Simulation summary

When one Hf atom on a free-standing GaS monolayer missing one S atom from its upper face is calculated with HSE06+rVV10 on r2SCAN+rVV10 geometries (remark: the same calculation in r2SCAN+rVV10 missed its lab check; a lower state that displaces an atom of the sheet isn't counted), the E_sheet + E_free atom − E_sheet+atom at the most stable site is 5.20 eV and the energy of the lowest-energy site referenced to the adatom on the pristine sheet is -4.27 eV.
We ran PBEsol on rescaled r2SCAN geometries on an interstitial hydrogen atom paired with a substitutional sulfur atom on the ruthenium site in Ru in P63/mmc (96-site cell, 3.71 Å separation, no common host neighbours, H with 6 Ru neighbours) (remark: not checked against measurements) and found that its binding energy (positive for attraction) is 0.042 eV.
We ran PBEsol on rescaled r2SCAN geometries on the Cu-N pair (Cu on Ru's site and interstitial N) in RuAl in Pm-3m (CsCl type structure, 108-site supercell, 2.18 Å apart, sharing 2 host neighbours, N beside 2 Al and 3 Ru) (remark: not checked against measurements) and found that its binding energy (positive for attraction) is -0.253 eV.
We ran r2SCAN+rVV10 on one Cl atom on free-standing graphene with a 21.8° tilt boundary of pentagons and heptagons (remark: barely checked against measurements; a lower site may be missing) and found that its BE at the most stable site (vs. gas-phase atom, positive if bound) is 0.95 eV, its energy relative to ½ Cl2, at its deepest site is 0.34 eV and its energy of the deepest site relative to adsorption on the pristine sheet is -0.06 eV.